Computed values

HSE06 gives GdVO4 in I41/amd a theoretical bandgap energy of 4.62 eV.

r²SCAN gives Zn4NiS5 in C2 a theoretical bandgap energy of 0.58 eV.